| crystal | system | theory | remark | energy of the overall reaction per atom removed [eV] |
|---|---|---|---|---|
| fluorinated rutile SnO2(110), with 9.3 F per nm² | reaction Sn* + 4 F* + NH3(g) → Sn vacancy + SnF4(NH3)(g) at a top Sn atom (originally bonded to 5 O and 1 F), 1.29 nm² cell | ωB97M-V//r2SCAN+rVV10 | not checked against measurements; sensitive to the slab's thickness | 4.70 |
| chlorinated (-111)-oriented slab of monoclinic HfO2 with 9.2 × 10¹⁴ chlorine atoms per cm² | reaction Hf* + 4 Cl* + 2 iPrOH(g) → Hf vacancy + HfCl2(OiPr)2(g) + 2 HCl(g) at a top Hf atom (originally bonded to 4 O and 3 Cl), 1.31 nm² slab cell | ωB97M-V//r2SCAN+rVV10 | r2SCAN+rVV10 missed its lab check on which materials etch; includes the strain of a crowded layer; may include a rearrangement of the surface | 1.88 |